Task: estimate the r2SCAN result for tantalum(V) nitride (Imm2) (+1.5% biaxial strain in the (001) plane).
Answer: longest distance from N to its first shell of neighbours 2.362 Å and strain normal to the (001) plane -0.630 %

Q: What does PBE give for Si5GeN8 (Pm) (+4.5% biaxial strain in the (001) plane)?
A: The longest distance from N to its first shell of neighbours is 1.881 Å and the strain normal to the (001) plane is -3.232 %.

Q: What does PBE give for Ge₃N₈Si₂Sn (Pm) (remark: doubtful: the result may have an error that comes from the set-up or the analysis)?
A: The longest distance from N to its first shell of neighbours is 2.012 Å.

Task: estimate the PBEsol result for Ge₂N₄Si (Cc) (+0.75% biaxial strain in the (001) plane).
Answer: longest distance from N to its first shell of neighbours 1.880 Å and strain normal to the (001) plane -0.468 %

Task: estimate the PBE result for Cr₃N₄Zr (Cmmm).
Answer: longest distance from N to its first shell of neighbours 2.218 Å

Task: estimate the PBE result for ZrRu2Nb2N5 (Imm2) (at 15 GPa).
Answer: longest distance from N to its first shell of neighbours 2.274 Å and change in volume -4.505 %

Task: estimate the PBE result for GeN₄Si₂ (P2₁/m) (+0.5% uniaxial strain along [001]).
Answer: longest distance from N to its first shell of neighbours 1.865 Å and mean transverse strain -0.140 %

Q: What does PBEsol give for W3Mo2N5 (Amm2)?
A: The longest distance from N to its first shell of neighbours is 2.209 Å.

Task: estimate the r2SCAN result for HfZr2N3 (Cm) (+1.2% uniaxial strain along [001]).
Answer: longest distance from N to its first shell of neighbours 2.335 Å and mean transverse strain -0.325 %

Q: What does PBE give for Al₃N₂P (Cmc2₁) (-1.5% uniaxial strain along [001])?
A: The longest distance from N to its first shell of neighbours is 1.954 Å and the mean transverse strain is 0.327 %.

Q: What does PBE give for ordered Ga₀.₂₅In₀.₇₅N (Pm) (+2% biaxial strain in the (001) plane)?
A: The longest distance from N to its first shell of neighbours is 2.244 Å and the strain normal to the (001) plane is -1.535 %.

Q: What does r2SCAN give for MoN₂Ti₃ (Imm2) (-0.75% uniaxial strain along [010])?
A: The longest distance from N to its first shell of neighbours is 2.097 Å.

Task: estimate the rVV10 result for AsB₂N (C2/m) (-2% biaxial strain in the (001) plane).
Answer: longest distance from N to its first shell of neighbours 1.519 Å and strain normal to the (001) plane 0.423 %

Task: estimate the PBE result for YSc2In2N5 (Cm) (-2% biaxial strain in the (001) plane).
Answer: longest distance from N to its first shell of neighbours 2.532 Å and strain normal to the (001) plane 1.648 %

Task: estimate the PBE+D3(BJ) result for AlB₃N₄ (Imm2) (at 2 GPa).
Answer: longest distance from N to its first shell of neighbours 1.565 Å and change in volume -5.492 %

Task: estimate the PBE result for Hf₂N₅Ti₂Zr (Cm) (-1.2% biaxial strain in the (010) plane).
Answer: longest distance from N to its first shell of neighbours 2.272 Å and strain normal to the (010) plane 0.547 %

Q: What does r2SCAN give for N₆Ti₅Zr (C2/m) (+2% biaxial strain in the (001) plane)?
A: The longest distance from N to its first shell of neighbours is 2.226 Å and the strain normal to the (001) plane is -1.419 %.

Task: estimate the rev-vdW-DF2 result for boron nitride (Fmm2) (+1% uniaxial strain along [010]).
Answer: longest distance from N to its first shell of neighbours 1.449 Å and mean transverse strain 0.001 %

Q: What does PBEsol give for CMo₂NTi₂ (Imm2) (+0.8% biaxial strain in the (100) plane)?
A: The longest distance from N to its first shell of neighbours is 2.119 Å and the strain normal to the (100) plane is -0.442 %.

Task: estimate the PBEsol result for Zr5TiN6 (C2/m) (+4.5% uniaxial strain along [001]).
Answer: longest distance from N to its first shell of neighbours 2.360 Å and mean transverse strain -1.137 %

Task: estimate the PBEsol result for Sc3Al2N5 (Immm) (-0.5% biaxial strain in the (001) plane).
Answer: longest distance from N to its first shell of neighbours 2.243 Å and strain normal to the (001) plane 0.221 %

Task: estimate the r2SCAN result for ordered Ta₀.₄Nb₀.₆N (C2/m) (at 4 GPa).
Answer: longest distance from N to its first shell of neighbours 2.258 Å and change in volume -1.205 %

Task: estimate the PBEsol result for AlN₃Sc₂ (C2/m) (-1.5% uniaxial strain along [100]).
Answer: longest distance from N to its first shell of neighbours 2.255 Å and mean transverse strain 0.293 %

Task: estimate the rVV10 result for AlBN2 (Amm2) (at 0.5 GPa).
Answer: longest distance from N to its first shell of neighbours 1.713 Å and change in volume -1.538 %